Computed values

With HSE06 on r2SCAN geometries, we obtain for a Zn atom (bonded to 4 O; 3.73 Å from the defect) at an O vacancy holding one H (charge -1; as H on metal; the missing O was bonded to 2 Ga and 2 Zn; nearest metals Zn at 2.0 Å, Ga at 2.0 Å, Zn at 2.0 Å, Ga at 2.4 Å and Zn at 3.3 Å) in InGaZnO4 in the amorphous phase (remark: such values missed their lab check; a learned potential made the glass; metals trap two of the electrons, and in HSE06 such forms are almost never as stable as charge +1) an electric quadrupole interaction constant C_Q(⁶⁷Zn) of -18.8 MHz. With r2SCAN with semicore states, we obtain for a Zn atom (bonded to 4 O at 1.98 to 2.00 Å) in amorphous In-Ga-Zn oxide (In:Ga:Zn = 1:1:4) (defect-free, quenched sample 1) (remark: such values missed their lab check; a learned potential made the glass; the sign means little, as η is near 1) an electric quadrupole interaction constant C_Q(⁶⁷Zn) of -16.4 MHz. Calculations on a Zn atom (bonded to 5 O; 3.90 Å from the defect) at an O vacancy (charge 0; the missing O was bonded to 1 In, 1 Ga and 1 Zn; nearest metals Ga at 1.6 Å, Zn at 1.6 Å, In at 2.0 Å, In at 3.5 Å and Ga at 3.6 Å) in In-Ga-Zn oxide (amorphous, 2:1:2 metal atomic ratio) with LAK on r2SCAN geometries (remark: such values missed their lab check; a learned potential made the glass; the sign means little, as η is near 1) yield an electric quadrupole interaction constant C_Q(⁶⁷Zn) of 5.4 MHz. With LAK on r2SCAN geometries, we obtain for a Zn atom (bonded to 5 O; to 4 O without the defect; 2.92 Å from the defect) at an O vacancy (charge 0; the missing O was bonded to 2 In and 2 Zn; nearest metals Zn at 2.1 Å, In at 2.3 Å, Zn at 2.3 Å, In at 2.5 Å and Zn at 2.9 Å) in amorphous In-Ga-Zn oxide (In:Ga:Zn = 5:1:6) (remark: such values missed their lab check; a learned potential made the glass; it may ionize in a larger cell) an electric quadrupole interaction constant C_Q(⁶⁷Zn) of 15.6 MHz.